Compound & Space group & System & Functional & Remark & ΔE (true interstitial − most stable form, on a host atom's site) [eV] \\
\hline
NbB$_{2}$ & P6/mmm & migration of the W interstitial & optB86b-vdW on r2SCAN geometries & not checked against measurements & 1.20 \\